First-principles data

DFT-PBEsol gives K2GaF5 [No. 123] (on the lattice of K2AlF5) a lowest zone-centre optic mode frequency (negative when imaginary) of 85.09 cm-1, an average high-frequency dielectric constant of 1.984, a n∞ (orientational average) of 1.409 and a birefringence (ne − no) of 0.028.
DFT-PBEsol gives Mg2CuGaSe4 [I-42m] (+0.8% uniaxial strain along [110]) a lowest zone-centre optic mode frequency (negative when imaginary) of 62.11 cm-1.
PET-OMat-S (machine-learned potential) predicts that CsPbCO3F [No. 187] (+0.5% biaxial strain in the (0001) plane) has a lowest zone-centre optic mode frequency (negative when imaginary) of -33.34 cm-1.
DFT-r2SCAN gives K3NaN4F2 [No. 8] a lowest zone-centre optic mode frequency (negative when imaginary) of 89.53 cm-1.
PET-OMat-S (machine-learned potential) predicts that Cd2HgZnSe4 [Cm] has a lowest zone-centre optic mode frequency (negative when imaginary) of 26.28 cm-1.
GFN1-xTB (tight binding) gives Ga6P2As3Sb [No. 115] (+1% biaxial strain in the (001) plane) a lowest zone-centre optic mode frequency (negative when imaginary) of 32.71 cm-1.
DFT-PBEsol predicts that Zn5STe4 [R3m] has a lowest zone-centre optic mode frequency (negative when imaginary) of 30.60 cm-1.
DFT-HSE06 gives LaY4Au [No. 123] (remark: doubtful: it relaxed to a cell whose proportions differ from the given one's by over 8%) a lowest zone-centre optic mode frequency (negative when imaginary) of 40.38 cm-1.
DFT-PBEsol gives ZrV5Ga2N2 [No. 38] a lowest zone-centre optic mode frequency (negative when imaginary) of 98.74 cm-1.
rVV10 gives FeGeO3 [No. 51] (on the lattice of CuGeO3) a lowest zone-centre optic mode frequency (negative when imaginary) of -40.12 cm-1.
DFT-PBEsol gives InGaP2 [P3m1] (at 1.5 GPa) a lowest zone-centre optic mode frequency (negative when imaginary) of 58.36 cm-1, an average κL at 300 K of 40.08 W/(m·K), a phonon thermal conductivity perpendicular to the c-axis at 300 K of 42.33 W/(m·K), a lattice thermal conductivity in the c direction at 300 K of 35.59 W/(m·K) and an orientation-averaged phonon thermal conductivity at 300 K for isotopically pure material of 41.29 W/(m·K).
MACE-MPA-0 (machine-learned potential) predicts that In2Al5As4Bi3 [No. 160] has a lowest zone-centre optic mode frequency (negative when imaginary) of 17.91 cm-1.